First-principles data

compound	system	method	remark	shortest Zr–Cl bond [Å]	max. Zr-Cl bond distance [Å]	bond length between adsorbate Zr and surface O [Å]	Δz above the uppermost heavy atom of the adsorbate-free surface [Å]
α-cristobalite SiO₂(101) surface with 4.9 single silanol groups per nm²	Zr atom (in Cl2Zr; bonded to 2 Cl, and to 2 O of the surface) of the adsorbed product of the step O-H* + O-ZrCl3* → (O)2ZrCl2* + HCl (earlier: ZrCl4 binds at O-H and loses Cl as HCl), coverage 0.61 per nm²	r2SCAN+rVV10	the product may have lower forms	2.34	2.38	1.93	0.9